When hafnium zirconium oxide (HfZrO4) [P212121] is calculated with LDA (remark: doubtful: it includes the strain energy of another functional's geometry), the energy of formation is -3.91 eV/atom.
We ran MACE-MPA-0 (machine-learned potential) on the (11-20) surface of Li2SbNbO6 [R-3] (10.4 Å film) and found that its surface energy is 1.00 J/m2.
When a sheet of GeSb2Se4 [R3m] (1 layer) is calculated with LDA (remark: doubtful: the gap is so narrow that the bands may be crossed or inverted), the calculated smallest direct gap is 0.393 eV.
We ran PBE+D3 on a 2D sheet of indium bromide (InBr3) and found that its electron affinity is 4.36 eV.
We ran r2SCAN+SOC on the (10-10) surface of Zr3C2N [P6322] (4.9 Å film) (remark: doubtful: it includes the strain energy of another functional's geometry) and found that its surface energy is 2.89 J/m2.
When In replacing Si (site 9 of 9) in CSi3 [Pm] (1 in every 18 substituted) is calculated with LDA (remark: doubtful: it includes the strain energy of another functional's geometry), the substitution energy is 0.59 eV.
When a neutral missing C atom (next to 2 C) in CSi [Amm2] ((001) biaxial strain ε = +3% (indexed on the ordered crystal's axes), 32 atoms per cell) is calculated with PBEsol, the largest shift of a host atom is 0.258 Å.
We ran PBEsol on a (11-20)-oriented surface of BrClCuLi [P3m1] (film 9.7 angstroms in thickness) and found that its electron affinity is 3.09 eV.
Experiment gives GaP (F-43m) a longitudinal speed of sound of 6.32 km/s (298 K), a transverse speed of sound of 3.75 km/s and a Debye temperature of 460 K (cubic). We ran PET-OMat-S (machine-learned potential) on zinc-blende GaP [F-43m] and found that its longitudinal speed of sound in a polycrystal is 5.941 km/s, its transverse speed of sound in a polycrystal is 3.526 km/s and its elastic Debye temperature is 422.3 K.
We ran PBE on a (110)-oriented surface of sphalerite-type CdSe (film 10.8 angstroms in thickness) (remark: doubtful: it includes the strain energy of another functional's geometry) and found that its surface energy is 0.27 J/m2.
We ran MACE-MPA-0 (machine-learned potential) on W replacing vanadium in Cu3Au-type Pt3V (1 in every 8 substituted) and found that its substitution energy is 1.14 eV.
We ran PBE on a (100)-oriented surface of gallium aluminum arsenide (Ga2Al3As5) [I-4m2] (film 8.1 angstroms in thickness) and found that its surface energy is 0.65 J/m2.
When the Cs-Ba compound CsBa [Pm-3m] is calculated with LDA, the volume is 67.9 Å³/atom.
When vanadium niobium carbide (VNbC2) [P-6m2] is calculated with PBEsol, the density of states within about 0.4 eV of the Fermi level is 0.793 states/eV per atom, the spin polarisation near the Fermi level is 1.40 % and the largest spin moment on one atom is 0.302 μB.
When GaAlN2 [R3m] is calculated with HSEsol, the calculated band gap is 3.95 eV.
We ran PBEsol on a neutral Fe interstitial in Ba2FeNbO6 [P4/mmm] (30-atom cell, from the pure elements) (remark: not the ground state; doubtful) and found that its defect formation energy is 4.05 eV.
When a neutral Sc antisite on the Cd site in Mg-Sc-Cd-Al compound MgSc4CdAl2 [R-3m] (32 atoms/cell) is calculated with LDA, the mean outward shift of the defect site's first shell of neighbours is 0.039 Å and the largest shift of a host atom is 0.086 Å.
When Sb replacing Si in Ge2N4Si [P21/m] (1 in every 4 substituted) is calculated with HSE03 (remark: doubtful), the net spin moment of the cell is 0.000 μB and the largest spin moment on one atom is 0.000 μB.
When a (11-20)-oriented surface of calcium zinc oxide (CaZnO2) [R-3m] (film 8.0 angstroms in thickness) is calculated with BLYP+D3 (remark: doubtful: it includes the strain energy of another functional's geometry), the surface energy is 1.86 J/m2.
We ran PET-MAD-S 1.6 (machine-learned potential) on a (10-10)-oriented surface of Hg2SSe [P63mc] (film 7.5 angstroms in thickness) and found that its surface energy is 0.23 J/m2.
We ran PBE on the Ir-Pt-Au compound IrPtAu2 [P-6m2] and found that its density of states within about 0.2 eV of the Fermi level is 1.242 states/eV per atom.
When a neutral Ge antisite on the Zr site in GeO8SiZr2 [P-4m2] (24-atom supercell, referenced to the pure elements) is calculated with AM05 (remark: doubtful: it includes the strain energy of another functional's geometry), the defect formation energy is 5.75 eV.
When the (101) surface of theta-Al2Cu [I4/mcm] (9.5 Å film) is calculated with PBEsol, the work function is 4.41 eV.
Experiment gives AlAs (F-43m) an ionisation energy of 6 eV. When a (110)-oriented surface of zinc-blende AlAs (film 22.3 angstroms in thickness) is calculated with PBE, the ionization energy is 5.31 eV.